Simulation summary

At the PBEsol level, ordered AlAs0.5Sb0.5 (space group R3m, #160) (-1% axial strain in the [11-20] direction) shows a wavenumber of the lowest-lying optical phonon at the Brillouin zone centre (negative if imaginary) of 55.31 cm⁻¹. According to PBE, rutile-type ZnF2 (+1.5% axial strain in the [001] direction) has a wavenumber of the lowest-lying optical phonon at the Brillouin zone centre (negative if imaginary) of 70.15 cm⁻¹, an average high-frequency dielectric constant of 2.547, a direction-averaged n(0) of 1.596 and a birefringence n_∥ − n_⊥ relative to the optic axis of 0.038. Measurements on unstrained ZnF2 (rutile, P42/mnm) find a refractive index of 1.497 (single crystal). According to PET-OMat-S (machine-learned potential), TiNbGe2 (space group Pmm2) (remark: doubtful: it relaxed to a cell whose proportions differ from the given one's by over 8%) has a wavenumber of the lowest-lying optical phonon at the Brillouin zone centre (negative if imaginary) of 96.93 cm⁻¹. At the PBE level, InAgCs2Cl6 (space group Fm-3m, #225) (constrained to the Cs2AgInBr6 lattice) shows a wavenumber of the lowest-lying optical phonon at the Brillouin zone centre (negative if imaginary) of -40.54 cm⁻¹. According to rigid-ion Morse (force field), SnSi3O8 (space group C2) has a wavenumber of the lowest-lying optical phonon at the Brillouin zone centre (negative if imaginary) of 87.38 cm⁻¹. At the Stillinger-Weber (force field) level, HgZnSeTe (space group Pmm2, #25) (+1% (100) biaxial strain, out-of-plane dimension fixed) shows a wavenumber of the lowest-lying optical phonon at the Brillouin zone centre (negative if imaginary) of 79.14 cm⁻¹. At the r2SCAN level, ordered Hg0.5Zn0.5S (space group P63mc, #186) (+1.6% axial strain in the [11-20] direction) shows a wavenumber of the lowest-lying optical phonon at the Brillouin zone centre (negative if imaginary) of 23.47 cm⁻¹. According to GFN1-xTB (tight binding), zinc-blende GaAs (uniaxially strained by -4.5% along [111], zero transverse strain) has a wavenumber of the lowest-lying optical phonon at the Brillouin zone centre (negative if imaginary) of 227.3 cm⁻¹.